First-principles data

With r2SCAN+rVV10, we obtain for rhombohedral Rb3Pa3HfSe8 (R-3m) a magnetic moment of 0.00 μB/atom. With r2SCAN, we obtain for monoclinic GdLu3S6 (P21/m) a magnetic moment of 0.70 μB/atom. With r2SCAN+U+rVV10, we obtain for tetragonal Fr2MnBr5 (I4mm) a magnetic moment of 0.50 μB/atom. With r2SCAN+U, we obtain for Li4FeSi2O7 (Cc) a magnetic moment of 0.29 μB/atom. With r2SCAN, we obtain for Ti5MoMn6 (Immm) a magnetic moment of 0.26 μB/atom. Calculations on triclinic Co2Mn3Sn(PO4)6 (P1) with r2SCAN+U yield a magnetic moment of 0.31 μB/atom. Calculations on rhombohedral Li3SrFeN3 (R-3) with r2SCAN yield a magnetic moment of 0.38 μB/atom. With r2SCAN, we obtain for orthorhombic La6Ga2Ge (Immm) a magnetic moment of 0.05 μB/atom. With r2SCAN, we obtain for tetragonal V14MoIr (P4/mmm) a magnetic moment of 0.11 μB/atom. With r2SCAN+rVV10, we obtain for Ba6SnN2 (C2/c) a magnetic moment of 0.00 μB/atom. Calculations on La5Sb3 (P63/mcm) with r2SCAN+rVV10 yield a magnetic moment of 0.21 μB/atom. With r2SCAN, we obtain for tetragonal Ba2Cu3AmO6 (P4/mmm) a magnetic moment of 0.00 μB/atom. Calculations on Cs2UBr6 (Fm-3m) with r2SCAN+U yield a magnetic moment of 0.22 μB/atom. With r2SCAN+rVV10, we obtain for monoclinic Li3CeY2Te6 (C2/m) a magnetic moment of 0.08 μB/atom. Calculations on orthorhombic SrAuNpTe3 (Cmcm) with r2SCAN+rVV10 yield a magnetic moment of 0.00 μB/atom. With r2SCAN+rVV10, we obtain for monoclinic Tl3Sr2NpSe6 (C2/m) a magnetic moment of 0.17 μB/atom.